detailed balance with unit sticking on rev-vdW-DF2 run on CH3NCH2 adsorbed on Mo(321) (remark: this method missed its lab check on binding energies) finished: log10 of the desorption rate constant in s⁻¹ (200 °C) = -10.4, log10 of the desorption rate constant in s⁻¹ (300 °C) = -5.5, log10 of the desorption rate constant in s⁻¹ (400 °C) = -2.2